Calculated properties

Q: What does r2SCAN+rVV10 on rescaled PBEsol geometries give for the ledge along [010] on the (100)-oriented surface of cubic Rh (#225) (single-layer height, without reconstruction) (remark: not checked against measurements; run without spin, though a magnetic state lies lower; not resolved from the numerical error)?
A: The step-step repulsion coefficient A (in an energy per length of A/w² for terraces of width w) is 48 meV Å.